First-principles data

## o-HfO₂ (Pca2₁), Hᵢ–C_O complex, charge -3, at a 4-fold site of O, C1 symmetry
PBEsol at r2SCAN's lattice results
⟨d(H–Hf)⟩ over 2 Hf neighbors of the defect H: 2.013 angstrom
⟨d(C–Hf)⟩ over 4 Hf neighbors of the defect C: 2.105 angstrom